Calculated properties

1. MoW2Mn6Pt3 (C2/m, No. 12): r2SCAN (remark: doubtful: it includes the strain energy of another functional's geometry) mixing enthalpy with respect to P4/mmm MoMn2Pt and P4/mmm WMn2Pt 0.778 meV/atom